Q: What does r2SCAN+rVV10 give for Ga2Zr2TeSe (space group #99)?
A: The formation enthalpy is -0.92 eV/atom.

Task: estimate the r2SCAN+rVV10 result for RbCuCl2 (space group #140).
Answer: formation enthalpy -1.45 eV/atom

Task: estimate the r²SCAN result for Ba3Dy2O5Cl2 (space group #139).
Answer: formation enthalpy -3.34 eV/atom

Q: What does r²SCAN give for Sr3Y5Pt8 (space group #221)?
A: The formation enthalpy is -1.07 eV/atom.

Task: estimate the HSE06+D3 result for In(IO3)3 (space group P63).
Answer: formation enthalpy -0.51 eV/atom

Q: What does r²SCAN give for YTi6Rh3 (space group #129)?
A: The formation enthalpy is -0.58 eV/atom.

Task: estimate the r2SCAN+rVV10 result for UTiO5 (space group P2221).
Answer: formation enthalpy -3.19 eV/atom

Q: What does r²SCAN give for AlSiS3 (space group #148)?
A: The formation enthalpy is -0.92 eV/atom.

Q: What does r²SCAN give for BiMg2VO6 (space group #63)?
A: The formation enthalpy is -2.48 eV/atom.

Q: What does PBE give for LiIrAl2 (space group #225)?
A: The formation enthalpy is -0.72 eV/atom.

Task: estimate the r2SCAN+rVV10 result for chalcopyrite AgAlTe2.
Answer: formation enthalpy -0.40 eV/atom

Task: estimate the r²SCAN result for Ti5Sn3C3 (space group #160).
Answer: formation enthalpy -0.74 eV/atom